NiAs-type SnCu
functional: optPBE-vdW
DOS near EF (about ±0.4 eV): 0.332 states/eV per atom

BaSrIn2Sn2H2 in Pc, 2/2 superlattice
functional: r²SCAN+D3(BJ)
remark: doubtful: it includes the strain energy of another functional's geometry
E_form: -0.56 eV atom⁻¹

MnP-type ZrTe in Pnma
functional: DFT-HSE06
theoretical band gap: 0.00 eV

Zr2Sc2Co3Ga in P4/mmm, 4/4 superlattice
functional: DFT-PBEsol
cell volume per atom: 15.8 Å³ per atom

MoAsP in Pmc21, 1/1 superlattice
functional: PET-OMAD-S (machine-learned potential)
Voigt–Reuss–Hill shear modulus: 95.41 GPa
E_VRH: 239.6 GPa
isotropic Poisson ratio (VRH): 0.256
polycrystalline longitudinal sound velocity: 6.354 km/s
transverse sound velocity vt of the polycrystalline aggregate: 3.641 km/s
Debye temperature from elastic wave velocities: 482.8 K

SiP, 2D form, bilayer, one layer rotated by 180°, P directly above Si
functional: DFT (LDA)
binding energy per unit area between the two layers: 0.169 J/m²

Zr4Co3Ga in P4/mmm
functional: MACE-MPA-0 (machine-learned potential)
second-order elastic constant C44: 29.18 GPa
maximum zone-centre phonon frequency ω_max of the modelled cell: 199.2 1/cm
isotropic Poisson ratio (VRH): 0.377
polycrystalline longitudinal sound velocity: 4.702 km/s
transverse sound velocity vt of the polycrystalline aggregate: 2.087 km/s
Debye temperature from elastic wave velocities: 272.9 K

Co2Cu in I4/mmm
functional: OFR2
net magnetization: 1.07 μ_B/atom